ordered MgS0.25Te0.75 (P-4m2, #115) / DFT-PBE (remark: doubtful) / hole effective mass (harmonic mean over directions): 0.462 m_0